DFT results

We ran DFT-PBEsol on tetragonal SnHgCuAgTe4 (space group I-4, no. 82) (-1.5% uniaxial strain along [100]) and found that its computed Eg is 0.00 eV.
We ran GFN1-xTB (tight binding) on W4S3Se5 (space group Pm) (remark: doubtful: it relaxed to a cell whose proportions differ from the given one's by over 8%) and found that its me* is 0.66 m₀.
When tetragonal NiCo2Ti (space group I-4m2, no. 119) is calculated with DFT-PBEsol, the electronic density of states near the Fermi level (within about 0.2 eV) is 0.910 states/eV per atom, the avg. Fermi velocity vF is 2.389 10⁵ m/s, the spin polarisation of the electronic states near the Fermi level is -52.33 %, the largest local magnetic moment (spin contribution) is 1.148 μ_B, the magneto-crystalline anisotropy energy per atom (positive values indicate an easy axis) is -0.024 meV per atom and the magneto-crystalline anisotropy energy (MAE) per volume (positive values favour an easy axis) is -0.347 MJ/m³.
When cubic IrBa2O6 (space group Fm-3m, no. 225) (+4.5% biaxial strain in the (110) plane, other dimensions held) is calculated with vdW-DF2, the electronic density of states near the Fermi level (within about 0.2 eV) is 0.709 states/eV per atom.
We ran DFT-HSE06 on rhombohedral Ag4MgAs2 (space group R-3m, no. 166) and found that its computed Eg is 0.00 eV.
When tetragonal AgTiHf (space group P4/nmm, no. 129) is calculated with DFT-r2SCAN, the heat of formation is 0.02 eV atom⁻¹.
When tetragonal TaGeAs (space group P4/nmm, no. 129) is calculated with vdW-DF3-opt2, the electronic density of states near the Fermi level (within about 0.2 eV) is 0.279 states/eV per atom.
We ran r²SCAN+D3(BJ) on orthorhombic Sc4P3S (space group Cmmm, no. 65) and found that its heat of formation is -1.93 eV atom⁻¹.
We ran r²SCAN+rVV10 on trigonal GeSb4Se7 (space group P-3m1, no. 164) (at 2 GPa) and found that its a is 3.982 Å, its lattice constant c is 21.93 Å, its D_calc is 6.132 g/cc, its mean nearest-neighbour distance is 2.792 Å, its distance from antimony to the closest atom in its first coordination shell is 2.773 Å and its longest Sb–X distance (X = first-shell neighbor) is 2.969 Å.
We ran DFT-HSE06 on monoclinic NiSn2SrF8 (space group P2/m, no. 10) (on the lattice of SrCo2NiF8) and found that its me* is 0.61 m₀.
When orthorhombic CSe (space group Pnma, no. 62) is calculated with r²SCAN+rVV10, the computed Eg is 2.59 eV.
We ran PET-OMat-S (machine-learned potential) on rhombohedral PuCaO4 (space group R-3m, no. 166) and found that its elastic stiffness constant C44 is 77.31 GPa, its Poisson's ratio (Hill) is 0.334, its speed of sound (longitudinal, polycrystalline) is 5.051 km/s, its aggregate shear-wave velocity VS is 2.522 km/s and its Debye temperature from elastic constants is 359.5 K.
When tetragonal Ag2PbS2 (space group I41/amd, no. 141) is calculated with SevenNet-0 (machine-learned potential) (remark: without LO-TO splitting), the maximum zone-center phonon frequency (no LO-TO splitting) is 312 cm^-1.
When tetragonal Ag5Y2Si2 (space group P4/mmm, no. 123) is calculated with DFT-PBEsol, the heat of formation is -0.28 eV atom⁻¹.
When Na2ScH5 (space group P4/mmm) is calculated with r²SCAN0, the computed lowest direct band-gap energy E_dir is 3.774 eV.
When orthorhombic C2H3P (space group Cmc21, no. 36) is calculated with HSE06+D3 (remark: doubtful: two programs disagree under rVV10), the a is 6.560 Å and the lattice constant b is 5.765 Å.
When orthorhombic Al3In2As3Sb2 (space group Imm2, no. 44) (+0.5% biaxial strain in the (001) plane) is calculated with DFT-r2SCAN, the me* is 0.09 m₀.
When TiPtRu2 (space group P21/m) is calculated with DFT-r2SCAN, the computed Eg is 0.00 eV.
When MnFe2Cd (space group P4/mmm) is calculated with DFT-HSE06, the computed Eg is 0.00 eV.
When Heusler AlCo2Ta (-0.5% biaxial strain in the (001) plane) is calculated with DFT-PBEsol, the D_calc is 10.59 g/cc, the mean nearest-neighbour distance is 2.551 Å, the distance from cobalt to the closest atom in its first coordination shell is 2.551 Å, the longest Co–X distance (X = first-shell neighbor) is 2.551 Å and the out-of-plane strain ε⊥ for the (001) orientation is 0.527 %.
When cubic PbCoRhTi (space group F-43m, no. 216) is calculated with DFT-PBEsol (remark: not the ground state), the lowest ω_opt(Γ) (< 0 if imaginary) is 146.1 cm^-1.
We ran DFT-r2SCAN on hexagonal Ga2Ti3Zr3 (space group P-6m2, no. 187) (remark: doubtful: the average over energy may be far from the value at the Fermi level itself, and can even change the other way) and found that its electronic density of states near the Fermi level (within about 0.2 eV) is 0.776 states/eV per atom.
When orthorhombic Li2Si3O7 (lithium trisilicate) (space group Pbcm, no. 57) is calculated with DFT-r2SCAN, the computed lowest direct band-gap energy E_dir is 6.067 eV.
When FeCu2 (space group Fmmm) is calculated with GAM (remark: not the ground state), the electronic density of states near the Fermi level (within about 0.4 eV) is 1.200 states/eV per atom and the largest local magnetic moment (spin contribution) is 2.724 μ_B.